First-principles data

With r2SCAN+rVV10, we obtain for an isolated slab with 4 metal-atom layers built from bulk ferroelectric Pca21 HfO2 in the (100) orientation (c as the polar axis, 2 O removed from each side per 25 Å² cell, 2 F added for every O removed) (remark: not checked against measurements) a bulk-referenced out-of-plane strain between cation planes 1 and 2 (labeled from the surface, two-face average) of 0.9 % and a bulk-referenced out-of-plane strain between cation planes 2 and 3 (labeled from the surface, two-face average) of 0.0 %.
Calculations on a substrate-free Hf0.5Zr0.5O2 film 8 cation layers thick, cut parallel to the (110) plane of the monoclinic P21/c crystal (alternate-plane Hf/Zr ordering, ε_biaxial = -3%, bare surfaces) with r2SCAN+rVV10 (remark: this method missed its lab check) yield a Δd_1,2/d_bulk (cation layers counted from the higher-vacuum-level face) of -15.2 %, a Δd_2,3/d_bulk (cation layers counted from the higher-vacuum-level face) of 7.4 %, a Δd_3,4/d_bulk (cation layers counted from the higher-vacuum-level face) of -4.9 %, a Δd_4,5/d_bulk (cation layers counted from the higher-vacuum-level face) of 2.8 %, a Δd_5,6/d_bulk (cation layers counted from the higher-vacuum-level face) of -4.9 % and a Δd_6,7/d_bulk (cation layers counted from the higher-vacuum-level face) of 7.2 %.